Simulation summary

Compound, Space group, System, Functional, "Computed direct gap Eg,dir [eV]"
ordered Ge0.5Si0.5O2, Cmmm, lattice fixed to that of HfSiO4, PBEsol, 0.875